compound  symmetry  system  method  remark  electronic density of states near the Fermi level (within about 0.4 eV) [states/eV per atom]
tetragonal La<sub>4</sub>Ni<sub>3</sub>O<sub>8</sub>  I4/mmm, tetragonal  -  AM05  doubtful  0.538
rhombohedral Ga<sub>3</sub>Hf<sub>2</sub>W  R-3m, rhombohedral  -  r2SCAN+SOC  -  0.469
hexagonal AlMoNTi  P6<sub>3</sub>mc, hexagonal  substitutional antimony on the molybdenum site (Sb<sub>Mo</sub>), on 1 of 8 sublattice sites  PBEsol  -  0.602
orthorhombic Ir<sub>2</sub>NiW<sub>3</sub>  Amm2, orthorhombic  -  BEEF-vdW  -  0.745